Computed values

O vacancy near the interface of SiO2 on Si-strained Si0.5Ge0.5(001), within a-SiO2, 0.7 Å beyond interface 2, first shell of 2 Si by HSE06 (remark: one site in one model; one charge is only metastable; includes a wider rearrangement of the stack; the carrier is trapped on other atoms nearby; not converged with the cell's size; this method missed its lab check) → vertical charge transition level above the Si0.5Ge0.5 VBM (charge -2 → -1) 0.77 eV, relaxation energy after the vertical transition from charge -2 to -1 0.17 eV, offset ΔQ of the potential energy minima in the configuration coordinate diagram, -1/-2 3.2 amu^½ Å